Crystal, Symmetry, System, Theory, Remark, Result, measured
(11-20)-oriented hR6-CaSi2 surface, -, 7.8 Å thick, DFT (PBE), -, work function φ 3.56 eV, -
(001)-oriented Al2Ga surface, C2/c, 4.6 Å thick, DFT (PBEsol), -, work function φ 4.30 eV, -
GaP, -, "neutral vacant P site (Va_P), supercell of 32 atoms, under phosphorus-rich conditions", PET-OMat-S (machine-learned potential), -, defect formation energy 3.17 eV, -
Nb3In, Pm-3n, -, PW91, -, average DOS within approximately ±0.4 eV of the Fermi level 1.360 states/eV per atom, -
(11-20)-oriented BeGeAs2 surface, R3m, 3.9 Å thick, RPBE, -, conduction band minimum below the vacuum level 4.28 eV, -
PtTe, R-3m, "neutral Pt-on-Te antisite (Pt_Te), 28 atoms/cell", rev-vdW-DF2, -, average DOS within approximately ±0.4 eV of the Fermi level 0.508 states/eV per atom, -
KCu3S2, C2/m, "(100) surface, 6.6 Å film", PET-OMAD-S (machine-learned potential), -, surface energy σ 0.31 J/m^2, -
ordered Sn0.25Si0.25Ge0.5, Fmm2, -, DFT (PBEsol), -, average DOS within approximately ±0.4 eV of the Fermi level 0.371 states/eV per atom, -
(010)-oriented PtIr surface, Pmmn, 5.8 Å thick, MACE-MPA-0 (machine-learned potential), -, surface energy σ 2.34 J/m^2, -
Nb2CN, Pnnm, -, SevenNet-0 (machine-learned potential), -, cell volume per atom 11.2 Å³ per atom, -
MoFeSi2, P21, -, PET-OMat-S (machine-learned potential), -, VRH shear modulus G 94.14 GPa; Hill-averaged Young's modulus 242.6 GPa, -
Mn3ZnMgLiO8, R3m, -, WC, -, average DOS within approximately ±0.4 eV of the Fermi level 0.233 states/eV per atom; degree of spin polarisation around E_F -81.89 %; largest on-site spin moment 2.192 μB, -
CrTiC2, R-3m, "neutral vacant Ti site (Va_Ti), 28-atom cell, μ_i = μ_i(pure element)", PET-OMat-S (machine-learned potential), -, defect formation energy 5.10 eV, -
ZrHf4CN4, Cm, "neutral vacant N site (Va_N) (site 1 of 4), 30 atoms/cell", DFT (PBEsol), -, average outward displacement of the defect's nearest neighbors 0.061 Å; maximum change in position of a host atom 0.080 Å, -
Sc5AlN6, P2/m, "C substituting for N (site 2 of 4), 1 in 12", r2SCAN meta-GGA, -, substitutional energy 4.26 eV, -
(001)-oriented α-HgNa surface, -, 8.0 Å thick, r2SCAN meta-GGA, doubtful: it includes the strain energy of another functional's geometry, surface energy σ 0.34 J/m^2, -
SnZnMgO4, Imma, -, rigid-ion Morse (force field), -, VRH shear modulus G 49.46 GPa; Hill-averaged Young's modulus 133.9 GPa; maximum zone-centre phonon frequency ω_max of the modelled cell 837.0 cm⁻¹; enthalpy of mixing ΔH_mix from the Fd-3m end members Zn2SnO4 and Mg2SnO4 0.900 meV per atom; Poisson's ratio from the Hill-averaged bulk and shear moduli 0.354; isotropic aggregate V_P 6.219 km/s, -
RuTaN, P4/nmm, -, PET-OMat-S (machine-learned potential), -, cell volume per atom 12.2 Å³ per atom, -
alpha-SnO, P4/nmm, "N-for-O substitution (N_O), 5% N substitution", DFT-LDA, -, average DOS within approximately ±0.4 eV of the Fermi level 0.089 states/eV per atom, -
orthorhombic tridymite (SiO2), C2221, -, HSE06@PBE, -, calculated E_g 7.42 eV, "SiO2 (quartz, P3121): band gap 9.0 eV (approximate)"
SrSe, I4/mmm, "K substituting for Sr, under +3% of biaxial strain in the (001) plane, 1 in 16", DFT (PBEsol), -, "a 4.512 Å; lattice parameter c 6.170 Å; ⟨d_NN⟩ (dopant site, 6-fold coordination) 3.255 Å; relative change in mean atomic volume 0.215 %", -
(110)-oriented fluorite-type CoSi2 surface, Fm-3m, 9.5 Å thick, DFT (PBE), -, surface energy σ 1.71 J/m^2, -
Al6Cu2NiCo, P3m1, -, DFT (PBEsol), -, a 4.042 Å; lattice parameter c 9.815 Å, -
(0001)-oriented HfCu2P2 surface, P-3m1, 6.1 Å thick, DFT (PBEsol), -, surface energy σ 0.79 J/m^2, -
(010)-oriented Zn4CaSrP4 surface, C2/m, 8.0 Å thick, r2SCAN meta-GGA, -, ionisation energy 4.18 eV, -
(010)-oriented ordered Sn0.5Ge0.5N surface, Ima2, 11.5 Å thick, HSE06@PBE, -, conduction band minimum below the vacuum level 3.47 eV, -
(010)-oriented ordered Hf0.5Ti0.5Si2 surface, Amm2, 7.2 Å thick, DFT (PBE), -, surface energy σ 1.92 J/m^2, -
AlScY2O6, R3, "neutral vacant Y site (Va_Y) (site 2 of 2), 40-atom cell, μ_i = μ_i(pure element)", r²SCAN+rVV10, -, defect formation energy 13.63 eV, -
Y2Sc3InN6, C2/m, "neutral In-on-Y antisite, 24-atom cell", PBE0, -, calculated largest eigenvalue gap in the neighborhood of the Fermi level 2.748 eV; calculated occupied-unoccupied gap 2.748 eV, -
Ga2AlInO6, R3, -, DFT (PBEsol), -, elastic stiffness coefficient c44 77.91 GPa; maximum zone-centre phonon frequency ω_max of the modelled cell 662.8 cm⁻¹; enthalpy of mixing ΔH_mix from the R3 end members InAl3O6 and InGa3O6 2.127 meV per atom; Poisson's ratio from the Hill-averaged bulk and shear moduli 0.309; isotropic aggregate V_P 7.246 km/s; aggregate shear-wave velocity V_S 3.809 km/s, -
B20 RhGe, -, "Sb-for-Ge substitution (Sb_Ge), on 1 of 16 sublattice sites", PET-MAD-S 1.6 (machine-learned potential), -, substitutional energy 0.63 eV, -
TiTa, Cmmm, "(010) surface, 13.7 Å film", RPBE, doubtful: it includes the strain energy of another functional's geometry, surface energy σ 2.07 J/m^2, -